{"formula": "Ti3Au5", "sg": "P4/mmm", "case": "(110) surface, 9.6 Å film", "xc": "DFT-PBEsol", "magnetic moment per atom [Bohr magnetons per atom]": 0.18}
{"formula": "Pt5Ni4", "sg": "I4/mmm, no. 139", "xc": "DFT (r2SCAN)", "magnetic moment per atom [Bohr magnetons per atom]": 0.61}
{"formula": "GdYCuO4", "sg": "Cmcm", "xc": "hybrid DFT (HSE06)", "magnetic moment per atom [Bohr magnetons per atom]": 1.00}
{"formula": "CoO8Cl2", "sg": "R-3", "case": "sheet, 1 layer", "xc": "DFT (r2SCAN)", "magnetic moment per atom [Bohr magnetons per atom]": 0.27}
{"formula": "Mn4FePtNi4(1 1 0) slab", "sg": "P4mm, no. 99", "case": "d_slab = 6.1 Å", "xc": "hybrid DFT (HSE06)", "magnetic moment per atom [Bohr magnetons per atom]": 2.35}
{"formula": "GdOs2", "sg": "P63/mmc", "case": "(10-10) surface, 4.6 Å film", "xc": "PBEsol+SOC", "magnetic moment per atom [Bohr magnetons per atom]": 2.30}
{"formula": "Mn2Fe2Co(0 1 0) slab", "sg": "Fmmm, no. 69", "case": "d_slab = 3.9 Å", "xc": "SOGGA", "magnetic moment per atom [Bohr magnetons per atom]": 1.19}
{"formula": "ordered CsFe2Sb1.5P0.5", "sg": "Amm2, no. 38", "xc": "AM05", "magnetic moment per atom [Bohr magnetons per atom]": 0.31}
{"formula": "Ir3Co2(10-11) slab", "sg": "R-3m, no. 166", "case": "d_slab = 9.2 Å", "xc": "DFT (r2SCAN)", "magnetic moment per atom [Bohr magnetons per atom]": 0.98}
{"formula": "Co4Ni5", "sg": "I4/mmm, no. 139", "xc": "SOGGA", "magnetic moment per atom [Bohr magnetons per atom]": 1.08}
{"formula": "Sr2La2CoTe2O12", "sg": "R-3, no. 148", "xc": "DFT-PBEsol", "remark": "doubtful: two programs disagree under PBEsol", "magnetic moment per atom [Bohr magnetons per atom]": 0.16}
{"formula": "MnFe2Ni", "sg": "R-3m", "case": "(11-20) surface, 7.3 Å film", "xc": "DFT-PBEsol", "remark": "doubtful", "magnetic moment per atom [Bohr magnetons per atom]": 1.29}